At the r2SCAN molecular dynamics level, the recoil ejection of Al from the surface of fluorinated Al2O3(0001) (α phase) with 5.1 terminal and 5.1 bridging F atoms/nm² (kick along the outward normal to the Al atom, which has 5 Al-O and 1 Al-F bonds to the surface and lies 3.24 Å below the highest atom, 1.37 nm² cell at 0 K, one trajectory after a recoil of 24.94 eV) shows a local magnetic moment in the atomic spheres of the Al at 78.66 fs of 0.00 μB and a local magnetic moment in the atomic spheres of the Al at 87.36 fs of 0.00 μB.